Q: What does r2SCAN+rVV10 give for BCl3 adsorbed on Si0.5Ge0.5(100), with OH on each dimer's Si and H on its Ge, on alternate sides of the row (coverage 0.82 per nm², intact) (remark: one random arrangement of the alloy)?
A: The deformation energy of the surface is 0.36 eV, the deformation energy of the adsorbate is 1.12 eV, the interaction energy of the deformed adsorbate and surface is -2.37 eV, the nonlocal dispersion term of the adsorption energy is -0.36 eV, the zero-point energy change on adsorption is 0.02 eV and the highest harmonic wavenumber of the adsorbate is 820 cm-1.

Q: What does r2SCAN+rVV10 give for AlMe3 adsorbed on amorphous HfO2 with 6.7 F per nm² (coverage 0.84 × 10¹⁴ cm⁻², molecular state) (remark: one small patch, and a learned potential made the glass; the surface is metastable, as it has a lower form)?
A: The deformation energy of the surface is 0.49 eV, the deformation energy of the adsorbate is 0.75 eV, the interaction energy of the deformed adsorbate and surface is -2.98 eV and the nonlocal dispersion term of the adsorption energy is -0.50 eV.

Q: What does r2SCAN+rVV10 give for AsCl₃ adsorbed on hydroxylated α-Al₂O₃(0001) with 15.3 × 10¹⁴ bridging OH per cm² (coverage 0.73 × 10¹⁴ cm⁻², molecular state)?
A: The deformation energy of the surface is 0.12 eV, the deformation energy of the adsorbate is 0.07 eV, the interaction energy of the deformed adsorbate and surface is -0.99 eV, the nonlocal dispersion term of the adsorption energy is -0.33 eV, the zero-point energy change on adsorption is 0.01 eV and the highest harmonic wavenumber of the adsorbate is 382 cm-1.

Task: estimate the r2SCAN+rVV10 result for H₂O(ads) on β-Si₃N₄(101̄0), surface termination 4.5 NH₂/nm² + 4.5 NH/nm² (coverage 0.76 × 10¹⁴ cm⁻², molecular state).
Answer: deformation energy of the surface 0.11 eV, deformation energy of the adsorbate 0.02 eV, interaction energy of the deformed adsorbate and surface -0.73 eV, nonlocal dispersion term of the adsorption energy -0.11 eV, zero-point energy change on adsorption 0.08 eV and highest harmonic wavenumber of the adsorbate 3832 cm-1

Q: What does r2SCAN+rVV10 give for adsorbed CH₃F on unpassivated Ge(100) with a p(2×2) buckled-dimer reconstruction (coverage 0.78 × 10¹⁴ cm⁻², molecular state)?
A: The deformation energy of the surface is 0.02 eV, the deformation energy of the adsorbate is 0.02 eV, the interaction energy of the deformed adsorbate and surface is -0.47 eV, the nonlocal dispersion term of the adsorption energy is -0.16 eV, the zero-point energy change on adsorption is 0.03 eV and the highest harmonic wavenumber of the adsorbate is 3165 cm-1.

Task: estimate the r2SCAN+rVV10 result for BF₃ over Mo(110) half covered by a (2×1) O adlayer in threefold hollows (coverage 0.89 × 10¹⁴ cm⁻², molecular state).
Answer: deformation energy of the surface 0.25 eV, deformation energy of the adsorbate 1.64 eV, interaction energy of the deformed adsorbate and surface -2.78 eV, nonlocal dispersion term of the adsorption energy -0.26 eV, zero-point energy change on adsorption 0.02 eV and highest harmonic wavenumber of the adsorbate 1309 cm-1

Task: estimate the r2SCAN+rVV10 result for SiHMe3 adsorbed on Si(111), with one H on each top Si atom (coverage 0.87 × 10¹⁴ cm⁻², molecular state).
Answer: deformation energy of the surface 0.00 eV, deformation energy of the adsorbate 0.00 eV, interaction energy of the deformed adsorbate and surface -0.25 eV and nonlocal dispersion term of the adsorption energy -0.22 eV

Task: estimate the r2SCAN+rVV10 result for BuSH adsorbed on bare θ-TaN(0001), ending in Ta (coverage 1.12 × 10¹⁴ cm⁻², molecular state) (remark: the surface is metastable, as it has a lower form; at best metastable, as a reacted form is lower in r2SCAN+rVV10).
Answer: deformation energy of the surface 0.08 eV, deformation energy of the adsorbate 0.13 eV, interaction energy of the deformed adsorbate and surface -2.80 eV and nonlocal dispersion term of the adsorption energy -0.55 eV